Formula, Case, Method, Remark, avg. bond length (stretching bonds) [Å], Longitudinal Cartesian force constant between the bonded atoms [eV/Å²]
amorphous SiO2 with 4.1 OH per nm², "band of the Hf-O stretch of OH bonded to Hf (one mode per cell) at the reacting site after the step (O)2HfCl2* + H2O → (O)2HfCl(OH)* + HCl (earlier: HfCl4 binds at O-H and loses Cl as HCl, then the grafted group loses Cl as HCl to another O-H), 1.5 nm² cell", r2SCAN+rVV10, "one small patch, and a learned potential made the glass; the product may have lower forms", 1.901, 27.5